Calculated properties

rhombohedral ZnGa4As4S (No. 160)
functional: r2SCAN meta-GGA
elastic modulus c11: 142 GPa
elastic modulus c12: 42.4 GPa
elastic modulus c13: 33.7 GPa
elastic modulus c33: 150 GPa
elastic modulus c44: 39.3 GPa
elastic modulus c14: -12.5 GPa

BaReH9 (Cmcm)
functional: r2SCAN meta-GGA
elastic modulus c44: 19.4 GPa
elastic modulus c55: 22.2 GPa
elastic modulus c66: 14.1 GPa

Zr5Fe4Co (P4/mmm)
functional: r2SCAN meta-GGA
elastic modulus c11: 251 GPa
elastic modulus c12: 72.6 GPa
elastic modulus c13: 73.5 GPa
elastic modulus c33: 249 GPa
elastic modulus c44: 41.9 GPa
elastic modulus c66: 43.0 GPa

monoclinic Ba2Sr3As4 (No. 14)
functional: r²SCAN+rVV10
elastic modulus c11: 65.2 GPa
elastic modulus c12: 19.3 GPa
elastic modulus c13: 28.1 GPa
elastic modulus c22: 77.3 GPa
elastic modulus c23: 27.2 GPa
elastic modulus c33: 79.8 GPa